Calculated properties

- BaGa2Ge2 (P-3m1, #164): r²SCAN product of resistivity and electron mean free path along the least favourable axis 83.1 ×10⁻¹⁶ Ω m²
- Sc4ZnC2Bi (P-6m2): r²SCAN product of resistivity and electron mean free path along the least favourable axis 349 ×10⁻¹⁶ Ω m²
- LaAgSb (P6_3/mmc, #194): r²SCAN+rVV10 product of resistivity and electron mean free path along the least favourable axis 198 ×10⁻¹⁶ Ω m²
- Sr2Au3Ga4Bi (P-4m2, #115): r²SCAN product of resistivity and electron mean free path along the least favourable axis 46.2 ×10⁻¹⁶ Ω m²
- LaCu3Al5 (Cmcm): r²SCAN product of resistivity and electron mean free path along the least favourable axis 50.4 ×10⁻¹⁶ Ω m²
- Sr3Pd7Cu2 (R-3m): r²SCAN product of resistivity and electron mean free path along the least favourable axis 38.4 ×10⁻¹⁶ Ω m²
- La6IrPt5 (C2/m, #12): r²SCAN product of resistivity and electron mean free path along the least favourable axis 17.8 ×10⁻¹⁶ Ω m²
- Y2NiAu3 (Pmm2, #25): r²SCAN product of resistivity and electron mean free path along the least favourable axis 15.3 ×10⁻¹⁶ Ω m²
- Y2PdSi2 (C2/m, #12): r²SCAN product of resistivity and electron mean free path along the least favourable axis 39.4 ×10⁻¹⁶ Ω m², spin polarization P of the electric current 10 %
- Mn2ZnC (R3m, #160): r²SCAN product of resistivity and electron mean free path along the least favourable axis 30.7 ×10⁻¹⁶ Ω m²
- La3Rh4Ga4 (C2/m, #12): r²SCAN product of resistivity and electron mean free path along the least favourable axis 24.2 ×10⁻¹⁶ Ω m²
- Pa2RhC2 (I4/mmm): r²SCAN product of resistivity and electron mean free path along the least favourable axis 50.7 ×10⁻¹⁶ Ω m²
- BaNi2Ga2 (Fddd, #70): r²SCAN product of resistivity and electron mean free path along the least favourable axis 18.6 ×10⁻¹⁶ Ω m²
- LaFe (R-3m, #166): r²SCAN+rVV10 product of resistivity and electron mean free path along the least favourable axis 39.4 ×10⁻¹⁶ Ω m²
- La8Cu2Zn (C2/m, #12): r²SCAN product of resistivity and electron mean free path along the least favourable axis 23.7 ×10⁻¹⁶ Ω m²
- MnCo3As4 (P2/m, #10): r²SCAN product of resistivity and electron mean free path along the least favourable axis 17.5 ×10⁻¹⁶ Ω m², spin polarization P of the electric current 51 %
- Ba2Ag6ZnSn (R-3m, #166): r²SCAN product of resistivity and electron mean free path along the least favourable axis 29.4 ×10⁻¹⁶ Ω m²
- EuIrGe3 (I4mm): r²SCAN product of resistivity and electron mean free path along the least favourable axis 24.8 ×10⁻¹⁶ Ω m²
- CrRh4 (I4/m): r²SCAN product of resistivity and electron mean free path along the least favourable axis 6.52 ×10⁻¹⁶ Ω m², spin polarization P of the electric current 68 %
- La2RhIn (Pnma, #62): r²SCAN product of resistivity and electron mean free path along the least favourable axis 25.8 ×10⁻¹⁶ Ω m²
- Ti6FeZn2 (P-62m, #189): r²SCAN product of resistivity and electron mean free path along the least favourable axis 35.6 ×10⁻¹⁶ Ω m²
- Ce2NiB10 (Pbam, #55): r²SCAN product of resistivity and electron mean free path along the least favourable axis 27.9 ×10⁻¹⁶ Ω m², spin polarization P of the electric current -39 %
- CaLa5Zn6 (Cmmm, #65): r²SCAN product of resistivity and electron mean free path along the least favourable axis 19.7 ×10⁻¹⁶ Ω m², spin polarization P of the electric current -9 %
- BaAu4In2 (I4/mcm, #140): r²SCAN product of resistivity and electron mean free path along the least favourable axis 20.4 ×10⁻¹⁶ Ω m²
- CrRu (Cmmm, #65): r²SCAN product of resistivity and electron mean free path along the least favourable axis 19.6 ×10⁻¹⁶ Ω m²
- Sc4Ru3Ag (R-3m, #166): r²SCAN product of resistivity and electron mean free path along the least favourable axis 14.7 ×10⁻¹⁶ Ω m²
- SrNiIn2 (Cmcm, #63): r²SCAN product of resistivity and electron mean free path along the least favourable axis 30.1 ×10⁻¹⁶ Ω m²
- YPdP (P6_3/mmc, #194): r²SCAN product of resistivity and electron mean free path along the least favourable axis 35.0 ×10⁻¹⁶ Ω m²
- TaNb14Mo (P4/mmm): r²SCAN product of resistivity and electron mean free path along the least favourable axis 5.10 ×10⁻¹⁶ Ω m²
- La6CoAu2N (P21/c): r²SCAN product of resistivity and electron mean free path along the least favourable axis 36.7 ×10⁻¹⁶ Ω m²
- La2NiCuCd4 (Amm2): r²SCAN product of resistivity and electron mean free path along the least favourable axis 73.2 ×10⁻¹⁶ Ω m²
- Hf5Nb (P-62m, #189): r²SCAN product of resistivity and electron mean free path along the least favourable axis 18.1 ×10⁻¹⁶ Ω m²